aqueous conversion of [Te(C2HO4)(OH)3] (seesaw, singlet, ligand bound by 1 carboxyl O, protonated at carboxyl O) to [Te(C2O4)(OH)2(H2O)] (square pyramidal, singlet, ligand bound by 2 carboxyl O), balanced by liquid water; ligand, in any protonation state: oxalate by r2SCAN-D4/SMD//B3LYP-D4 with no outer waters (remark: not checked against measurements) -> standard-state Gibbs free energy change (25 °C) 5.9 kJ/mol
near-interfacial O vacancy in the Al₂O₃/In₀.₅Ga₀.₅As(001) heterostructure (As-terminated substrate), 3.6 Å into the amorphous Al2O3 from interface 2, the lower As-terminated (001) face of In0.5Ga0.5As against Al2O3, at a site bonded to 3 Al by hybrid DFT (HSE06) (remark: one site in one model; one charge is only metastable; includes a wider rearrangement of the stack; a lower structure may be missing; this method missed its lab check) -> ε(+2/+1) − E_VBM, In₀.₅Ga₀.₅As 1.71 eV, (+2/+1) charge transition level below the CBM of In₀.₅Ga₀.₅As -1.19 eV, ε(+2/+1) − E_VBM, a-Al₂O₃ 5.43 eV, depth of the (+2/+1) defect level below the conduction band edge of amorphous Al₂O₃ 0.01 eV
Os₂Al₃ in I4/mmm, isolated [100] wire in vacuum, 1.34 nm in diameter,, 32 atoms per unit cell, composition Al₁₉Os₁₃ by RPBE on rescaled r2SCAN geometries (remark: this method missed its lab check on elements' work functions) -> WF 4.23 eV
4H-SiC, (Al_{Si} + Al_{Si}) complex, both defects at cubic (k) sites of the Si sublattice, net magnetic moment 2 μB at q = 0 and 1 μB at q = -1, not the lowest-energy form but a metastable one at q = -1 by HISS (remark: the spin is unsure; such values missed their lab check) -> vertical emission energy for recombination of a conduction band electron with the defect in charge state 0 3.18 eV, E_opt (vertical), hole photoionization to the valence band from charge 0 0.50 eV